Simulation summary

Sr3Mg2Au3Sn(010) slab (Amm2), 6.7 Å film
functional: PBEsol
density of states within about 0.2 eV of the Fermi level: 0.568 states/eV per atom

Pd7Al3(110) slab (C2/m), 15.4 Å film
functional: HSE06
density of states within about 0.2 eV of the Fermi level: 0.261 states/eV per atom